First-principles data

Calculations on ZrCrSi4C6 [#25] with r2SCAN meta-GGA yield a density of states N(E) averaged over approximately E_F ± 0.4 eV of 0.145 states/eV per atom, a spin polarization near E_F of 58.86 % and a maximum spin magnetic moment on a single atom of 2.114 Bohr magnetons.
With r2SCAN-L, we obtain for BaMn2Sn2 [#139] a density of states N(E) averaged over approximately E_F ± 0.2 eV of 0.327 states/eV per atom and a maximum spin magnetic moment on a single atom of 3.727 Bohr magnetons.